hexagonal Ta5Al3C (P63/mcm), He at an interstitial site by r²SCAN → binding energy of a single interstitial He atom -4.41 eV, partial atomic volume of a single added He atom 6.5 Å3, change in total magnetic moment of the cell on adding one He atom 0.00 μ_B
orthorhombic Ti3SiN (Cmcm), He at an interstitial site by r²SCAN (remark: in a cell of 20 atoms) → binding energy of a single interstitial He atom -3.13 eV, partial atomic volume of a single added He atom 3.6 Å3
orthorhombic MoPt3Si4 (Pnma), He at an interstitial site by r²SCAN → binding energy of a single interstitial He atom -2.96 eV, partial atomic volume of a single added He atom 5.5 Å3, change in total magnetic moment of the cell on adding one He atom 0.00 μ_B
hexagonal Ta4GaC3 (P63/mmc), He at an interstitial site by r²SCAN → binding energy of a single interstitial He atom -3.44 eV, partial atomic volume of a single added He atom 6.3 Å3, change in total magnetic moment of the cell on adding one He atom 0.00 μ_B